Calculated properties

With r2SCAN meta-GGA, we obtain for La3Cu4P4F2 (I4/mmm) a stiffness coefficient c11 of 209 GPa, a stiffness coefficient c12 of 48.7 GPa, a stiffness coefficient c13 of 78.7 GPa, a stiffness coefficient c33 of 144 GPa, a stiffness coefficient c44 of 48.7 GPa and a stiffness coefficient c66 of 49.1 GPa.

Calculations on Ca3Fe3N5 (P-1) with r2SCAN meta-GGA yield a stiffness coefficient c44 of 52.8 GPa, a stiffness coefficient c55 of 57.6 GPa, a stiffness coefficient c66 of 60.7 GPa, a stiffness coefficient c14 of -15.3 GPa, a stiffness coefficient c15 of 2.2 GPa and a stiffness coefficient c16 of -6.4 GPa.

Calculations on CoCu2F6 (Cc) with r²SCAN+U yield a stiffness coefficient c44 of 17.5 GPa, a stiffness coefficient c55 of 36.3 GPa, a stiffness coefficient c66 of 36.9 GPa, a stiffness coefficient c15 of 36.7 GPa, a stiffness coefficient c25 of 17.6 GPa and a stiffness coefficient c35 of 17.3 GPa.

Calculations on GeIrS (P2_1/c) with r2SCAN meta-GGA yield a stiffness coefficient c11 of 276 GPa, a stiffness coefficient c12 of 79.2 GPa, a stiffness coefficient c13 of 87.6 GPa, a stiffness coefficient c22 of 352 GPa, a stiffness coefficient c23 of 84.7 GPa and a stiffness coefficient c33 of 296 GPa.

Calculations on Pb2Sb2O7 (Ima2) with r2SCAN meta-GGA yield a stiffness coefficient c44 of 59.5 GPa, a stiffness coefficient c55 of 91.2 GPa and a stiffness coefficient c66 of 79.7 GPa.

Calculations on AgBi2IrO6 (R3) with r2SCAN meta-GGA yield a stiffness coefficient c15 of -0.4 GPa.

Calculations on Y4Mg3Ni2 (P2/m) with r2SCAN meta-GGA yield a stiffness coefficient c11 of 70.8 GPa, a stiffness coefficient c12 of 36.9 GPa, a stiffness coefficient c13 of 37.4 GPa, a stiffness coefficient c22 of 78.0 GPa, a stiffness coefficient c23 of 39.7 GPa and a stiffness coefficient c33 of 69.9 GPa.

Calculations on As4BaBi6O20 (P-1) with r2SCAN meta-GGA yield a stiffness coefficient c11 of 110 GPa, a stiffness coefficient c12 of 18.5 GPa, a stiffness coefficient c13 of 39.0 GPa, a stiffness coefficient c22 of 96.7 GPa, a stiffness coefficient c23 of 44.2 GPa and a stiffness coefficient c33 of 85.4 GPa.

With r2SCAN meta-GGA, we obtain for AgF5Ge (C2/c) a stiffness coefficient c44 of 14.2 GPa, a stiffness coefficient c55 of 28.5 GPa, a stiffness coefficient c66 of 3.4 GPa, a stiffness coefficient c15 of 9.2 GPa, a stiffness coefficient c25 of -2.7 GPa and a stiffness coefficient c35 of 14.0 GPa.

With r2SCAN meta-GGA, we obtain for Zr3Ir7Si4 (C2/m) a stiffness coefficient c46 of 5.7 GPa.

With r²SCAN+rVV10, we obtain for As3In4S (I-42m) a stiffness coefficient c11 of 67.5 GPa, a stiffness coefficient c12 of 46.6 GPa, a stiffness coefficient c13 of 45.7 GPa, a stiffness coefficient c33 of 66.1 GPa, a stiffness coefficient c44 of 13.2 GPa and a stiffness coefficient c66 of 13.6 GPa.

With r2SCAN meta-GGA, we obtain for GeLuNi (Pnma) a stiffness coefficient c11 of 204 GPa, a stiffness coefficient c12 of 58.0 GPa, a stiffness coefficient c13 of 72.1 GPa, a stiffness coefficient c22 of 235 GPa, a stiffness coefficient c23 of 110 GPa and a stiffness coefficient c33 of 209 GPa.